Calculated properties

| Crystal | Symmetry | System | Theory | Remark | Result |
|---|---|---|---|---|---|
| LaAuO (lanthanum gold oxide) | R-3m, rhombohedral | (11-20)-oriented surface, slab thickness = 4.1 Å | r2SCAN+D3(BJ)-ATM | - | surface energy 0.86 J/m2 |
| Ag-Cu-Al compound Ag3CuAl2 | P4mm, tetragonal | (110)-oriented surface, slab thickness = 6.4 Å | r2SCAN meta-GGA | - | density of states within about 0.2 eV of the Fermi level 0.331 states/eV per atom |
| Ti2Mo2C3 | R-3m | neutral C vacancy (next to 3 Mo and 3 Ti), 28-atom cell, from the pure elements | r2SCAN+D3(BJ)-ATM | - | formation energy 2.04 eV |
| BaPb2Sc4O9 (barium lead scandium oxide) | R-3m, rhombohedral | - | HSE06 hybrid DFT | - | density 6.428 g/cm³; mean distance to the nearest neighbour 2.167 Å; lattice constant a 5.768 Å; lattice constant c 23.55 Å; mean distance from Ba to its 9 nearest neighbours 2.953 Å; mean distance from Pb to its 9 nearest neighbours 2.814 Å |
| Cu3In2 | P-3m1 | (0001) surface, 10.8 Å film | DFT-LDA | doubtful | density of states within about 0.2 eV of the Fermi level 0.447 states/eV per atom |
| karrooite (MgTi2O5) | Cmcm | Zn substituting for Ti, 1 in 12 | DFT (PBEsol) | - | net spin moment of the cell 2 μB; largest spin moment on one atom 0.400 μB |
| InSn3Se4 | P4/mmm | (110) surface, 11.8 Å film | HSE03 | - | work function 4.05 eV |
| Zr3Co4Si4 (zirconium cobalt silicide) | Immm, orthorhombic | - | MACE-MPA-0 (machine-learned potential) | - | formation energy -0.82 eV/atom |